First-principles data

Q: What does GGA-PBEsol give for Ti2CoRuPt2Cu2 (space group Pmmm) (2 + 2 superlattice)?
A: The formation energy per atom is -0.50 eV atom⁻¹.

Q: What does GGA-PBEsol give for a 2D sheet of GeBi₂SeTe₃ (bilayer, one layer rotated by 180°, Se directly above Bi) (remark: doubtful: it includes the strain energy of another functional's geometry)?
A: The interlayer binding energy of the bilayer is 0.231 J/m^2.

Q: What does MEAM (force field) give for MnFeCo (space group I4mm, #107)?
A: The modulus of rigidity (Hill average) is 56.49 GPa, the VRH Young's modulus is 153.0 GPa, the single-crystal elastic constant C11 is 269.3 GPa, the single-crystal elastic constant C12 is 103.2 GPa, the single-crystal elastic constant C13 is 154.2 GPa and the single-crystal elastic constant C33 is 216.3 GPa.

Q: What does LDA give for Ag3Au3Sn2 (space group P-6m2) (remark: doubtful: it includes the strain energy of another functional's geometry)?
A: The formation energy per atom is -0.05 eV atom⁻¹.

Task: estimate the PBE0@PBE result for a 2D sheet of ordered In₀.₅Ga₀.₅Se (bilayer, 180° twist, Se above a hollow site).
Answer: calculated bandgap 2.23 eV

Q: What does LDA give for SnSi₂ (space group Imma, #74)?
A: The electronic density of states near the Fermi level (within about 0.4 eV) is 0.138 states/eV per atom.

Q: What does HSE06 give for HfZrTi₂O₈ (space group P2, #3) (m/n superlattice, m = 1, n = 1)?
A: The calculated bandgap is 4.37 eV.

Task: estimate the r²SCAN result for a 2D sheet of plumbous chloride (PbCl₂) (bilayer, 0° twist, Cl atop Cl).
Answer: EA 4.17 eV

Q: What does r²SCAN give for H₂CaCdO₂Cl₂ (space group P3m1, #156) (m/n superlattice, m = 3, n = 3)?
A: The average electron effective mass is 0.53 m_e.

Q: What does GGA-PBEsol give for ZrTaCN (space group P4/mmm)?
A: The cell volume per atom is 11.4 Å^3/atom.

Q: What does r²SCAN give for 2H delafossite copper(I) gallium oxide (remark: doubtful)?
A: The hole effective mass (harmonic mean over directions) is 3.453 m_e.

Q: What does EAM (force field) give for FePt2Ni (space group Pmmm)?
A: The bulk modulus B_0 is 212 GPa.

Q: What does revTPSS give for Ti₂PBr (space group P6̄m2, #187)?
A: The cell volume per atom is 16.5 Å^3/atom.

Task: estimate the PBE+D3(BJ) result for a 2D sheet of GeScSbSe₄ (bilayer, 0° twist, Se atop Se) (remark: doubtful).
Answer: EA 4.85 eV

Q: What does r2SCAN+rVV10 give for a sheet of MoSe2 (two layers, parallel, Se over Se)?
A: The EA is 4.00 eV.

Q: What does GGA-PBE give for Li₂SeO₃ (space group Cc, #9) (remark: doubtful: it includes the strain energy of another functional's geometry)?
A: The formation energy per atom is -1.50 eV atom⁻¹.
Measurements on Li2SeO3 (phase not stated) find a formation enthalpy of -1031.8 kJ/mol, or -1.7823 eV/atom (298 K, solution calorimetry).

Task: estimate the PET-OMat-S (machine-learned potential) result for PdNiSe₄ (space group P2/m, #10).
Answer: cell volume per atom 19.5 Å^3/atom

Task: estimate the PET-OMat-S (machine-learned potential) result for Co2AgCuSn4 (space group P2/m).
Answer: bulk modulus B_0 85 GPa

Task: estimate the GGA-PBE result for cubic lanthanum titanium trioxide (space group Pm3̄m, #221) (remark: doubtful: it includes the strain energy of another functional's geometry).
Answer: formation energy per atom -3.16 eV atom⁻¹

Task: estimate the MACE-MPA-0 (machine-learned potential) result for Al₄SbAsBi₂ (space group P4̄m2, #115) (m/n superlattice, m = 1, n = 1).
Answer: bulk modulus B_0 51 GPa

Q: What does revPBE give for InGaAl2O6 (space group Cm) (1 + 1 superlattice)?
A: The average electron effective mass is 0.28 m_e.

Task: estimate the PET-OMat-S (machine-learned potential) result for Eu₄SeSTe₂ (space group P4/mmm, #123) (m/n superlattice, m = 1, n = 1).
Answer: cell volume per atom 31.4 Å^3/atom

Q: What does LAK give for TiNbCuRuAl4 (space group Pmm2) (1 + 1 superlattice)?
A: The electronic density of states near the Fermi level (within about 0.4 eV) is 0.518 states/eV per atom.

Task: estimate the MEAM (force field) result for MnCo₂Ni (space group P3m1, #156).
Answer: bulk modulus B_0 185 GPa